* cubic La2O3 (Ia-3), tungsten-for-lanthanum substitution (W_La), substitutional on Wyckoff letter d (multiplicity 24), surrounded by 6 oxygen atoms averaging 2.45 Å away: r2SCAN with HSE06 band edges zero-phonon energy for hole capture at a centre of charge +2 3.19 eV, lattice relaxation energy for hole capture by the +2 charge state 1.04 eV, mean phonon energy ħω for hole capture at q = +2 68 meV, lower bound on the Huang–Rhys factor S for hole capture in charge state +2 15.2, crossing-point barrier for nonradiative multiphonon hole capture by the center in charge state +2 1.11 eV, free-to-bound emission linewidth at room temperature (hole capture in charge state +2) 0.67 eV
* ordered Ga0.875Al0.125As (F-43m), bismuth-for-gallium substitution (Bi_Ga), chemically ordered alloy, 4a site, 4 As neighbors, mean bond length 2.46 Å: HSE06 hybrid DFT zero-phonon energy for hole capture at a centre of charge 0 0.89 eV